First-principles data

## wurtzite GaN (P63mc, #186), defect pair of substitutional Cd on the Ga site and substitutional Ca on the Ga site, charge +1, spin 3/2, about C1 symmetry, nucleus: Ga with 4 N at 1.92 to 1.96 Å, 1.96 Å from the atom with the most spin, the higher in isotropic coupling's size of 2 such
DD-PBE0 on HSE06 geometries results
remark: a state with opposed spins is lower; the ground state is unsure
C_Q(⁶⁹Ga): 20.8 MHz
Voronoi spin population of the atom: -0.007 electrons